First-principles data

We ran r2SCAN+rVV10 on Pb(111) on Al-ended Ti2AlN(0001) (211 MAX structure) and found that its work of separation is 1.33 J/m², its work of adhesion (capped at twice the metal surface energy) is 0.931 J/m², its contact angle θ is 0 degrees and its separation between the metal and substrate slabs is 2.56 Å.

We ran r2SCAN+rVV10 on tetragonal CaWO₄(001) with a tetragonal ZrO₂(001) overlayer and found that its work of separation is 2.11 J/m², its minimum interfacial distance is 2.27 Å and its interfacial dipole is 0.0497 eV.